Simulation summary

Cleavage through a sheet of In on Si sites in the (100) plane of Si (space group Fd-3m) (1.69 In per nm² or 1 per 4 primitive cells of the plane, neutral cell, cut between atomic planes 1.36 Å apart) was studied in PBEsol on rescaled r2SCAN geometries (remark: not checked against measurements; may be of another magnetic state), where its change in relaxed work of separation per In atom (bulk-to-surface segregation energy, negative if embrittling) equals -1.26 eV, its relative change in relaxed cleavage energy compared with the pristine crystal equals -12.8 % and its Griffith work of fracture after relaxation (both fracture surfaces together) equals 2.33 J m-2.

Cleavage through a sheet of In on Al sites in the (10-10) plane of AlN (space group P63mc) (wurtzite structure, 1.62 In per nm² or 1 per 4 primitive cells of the plane, neutral cell, cut between atomic planes 1.79 Å apart, with Al and N outermost on both sides) was studied in r2SCAN+rVV10 on r2SCAN geometries (remark: not checked against measurements; may depend on the slab's thickness), where its change in relaxed work of separation per In atom (bulk-to-surface segregation energy, negative if embrittling) equals -0.65 eV, its relative change in relaxed cleavage energy compared with the pristine crystal equals -3.2 % and its Griffith work of fracture after relaxation (both fracture surfaces together) equals 5.07 J m-2.